Computed values

Sr2RuNbO6 (space group I4/m)
functional: PBE
lattice constant a: 5.646 Å
lattice constant c: 8.043 Å
density: 6.026 g/cm³
mean distance to the nearest neighbour: 2.132 Å
shortest distance from Ru to its first shell of neighbours: 2.028 Å
longest distance from Ru to its first shell of neighbours: 2.029 Å